Simulation summary

Q: What does r²SCAN give for NbOS [Cmmm] (at 9 GPa)?
A: The density of states N(E) averaged over approximately EF ± 0.2 eV is 0.450 states/eV per atom.